Calculated properties

Q: What does r2SCAN give for Sc on Al's site next to Sc on Al's site in wurtzite AlN (P63mc) (charge 0) (remark: such values missed their lab check, which had only other elements)?
A: The initial-state Al 2p binding-energy shift from the perfect crystal (mean over 2 atoms 2.7 Å from the defect's centre) is -0.11 eV, the initial-state Al 2p binding-energy shift from the perfect crystal (one atom 3.8 Å from the defect's centre) is 0.16 eV, the initial-state Al 2p binding-energy shift from the perfect crystal (one atom 4.1 Å from the defect's centre) is -0.08 eV, the initial-state Al 2p binding-energy shift from the perfect crystal (mean over 2 atoms 4.4 Å from the defect's centre) is 0.01 eV and the initial-state Al 2p binding-energy shift from the perfect crystal (one atom 6.2 Å from the defect's centre) is 0.24 eV.